Computed values

Task: estimate the r²SCAN+rVV10 result for MgBeS₂ in I-42d, no. 122.
Answer: shear modulus 36 GPa and elastic modulus 92 GPa

Q: What does DFT (r2SCAN) give for Na5Ca7Co4N12 in Pm?
A: The shear modulus is 35 GPa and the elastic modulus is 90 GPa.

Task: estimate the r²SCAN+rVV10 result for the (10-10) surface plane of CaSnTe₂ in P-3m1, no. 164.
Answer: surface energy 0.47 J m-2

Q: What does DFT (r2SCAN) give for ZrTa₂C₃ in C2/c, no. 15?
A: The mean atomic volume is 11.7 Å3/atom.

Task: estimate the derived from HSE06, and from the study of a defect (r²SCAN, against HSE06's band edges) result for interstitial H in Ba2HfO4 in I4/mmm.
Answer: formation energy of H⁺ with the Fermi level at the H donor level 1.63 eV

Task: estimate the DFT (r2SCAN) result for Ca₃BiCuTi₃O₁₂ in P1, no. 1.
Answer: maximum atomic magnetic moment μ_max 1.00 μB, net magnetization 0.00 T and min(E_non-FM) − EFM -43 meV per magnetic atom

Q: What does DFT (r2SCAN) give for Ni₂₁Sn₂B₂₀ in I4/mmm, no. 139?
A: The density is 7.53 g/cc, the decomposition energy ΔEd (compound minus competing phases) is 36 meV atom⁻¹, the cohesive energy of the solid is 5.51 eV atom⁻¹ and the N(EF) is 0.26 per eV per atom.

Q: What does DFT (r2SCAN) give for KCuHfSe3 in Cmcm?
A: The density is 5.96 g/cc, the decomposition energy ΔEd (compound minus competing phases) is -25 meV atom⁻¹ and the cohesive energy of the solid is 4.41 eV atom⁻¹.

Task: estimate the DFT (r2SCAN) result for MgPdSn in F-43m, no. 216.
Answer: ΔEf -0.55 eV atom⁻¹

Task: estimate the r²SCAN+rVV10 result for Rb2Co3Ni6In6Sn5 in R-3m.
Answer: elongation of the equilibrium morphology 1, degree of flatness of the equilibrium particle shape 5.5, area fraction of the dominant facet family in the Wulff shape 75 %, mean specific surface energy of the Wulff polyhedron 0.39 J m-2, energy of formation of a 5 nm nanocrystal -0.067 eV atom⁻¹ and sphericity of the equilibrium crystal shape 0.59

Task: estimate the DFT (r2SCAN) result for Ba₃NiCu₂ in Cmcm, no. 63.
Answer: shear modulus 7 GPa and elastic modulus 17 GPa

Task: estimate the DFT (r2SCAN) result for RbKHf₄Sb₄ON in P4/mmm, no. 123.
Answer: ΔEf -1.20 eV atom⁻¹

Task: estimate the derived from HSE06, and from the study of self-trapping (r²SCAN, with the carrier's self-interaction removed), with any spin-orbit correction result for Ga(NH2)F2 in Cc.
Answer: theoretical conduction band minimum relative to the small hole polaron level, with any spin-orbit correction to Eg 1.68 eV

Q: What does DFT (r2SCAN) give for the (221) surface plane of LaNi₄Si in Cmmm, no. 65 (spin-restricted)?
A: The work function Φ is 3.62 eV.

Task: estimate the DFT (r2SCAN) result for TaMoB₂ in Amm2, no. 38.
Answer: mean atomic volume 10.8 Å3/atom

Task: estimate the DFT (r2SCAN) result for TaCoGe in Pnma.
Answer: shear modulus 116 GPa and elastic modulus 299 GPa

Task: estimate the r²SCAN+rVV10 result for the (102) surface plane of LiZn₂InS₄ in I-4, no. 82.
Answer: surface energy 0.70 J m-2

Task: estimate the r²SCAN+rVV10 result for the (010) surface plane of CdBe₃Se₄ in Pna2₁, no. 33.
Answer: IP 6.28 eV

Q: What does DFT (r2SCAN) give for the (010) surface plane of FePd₅ in Cmmm, no. 65?
A: The work function Φ is 4.80 eV.

Q: What does r²SCAN+rVV10 give for Y₅Zr₃N₈ in R-3m, no. 166?
A: The shear modulus is 153 GPa and the elastic modulus is 368 GPa.

Q: What does DFT (r2SCAN) give for CaYMgNbO₆ in P2₁, no. 4?
A: The shear modulus is 86 GPa and the elastic modulus is 218 GPa.

Task: estimate the DFT (r2SCAN) result for Hf₃NiPt₂ in Cmcm, no. 63.
Answer: B0 181 GPa

Q: What does DFT (r2SCAN) give for the (130) surface plane of SrZr₄N₆ in Cmcm, no. 63?
A: The surface energy is 1.28 J m-2.

Task: estimate the DFT (r2SCAN) result for Sr₃PdO₄ in Pmmm, no. 47.
Answer: shear modulus 62 GPa and elastic modulus 156 GPa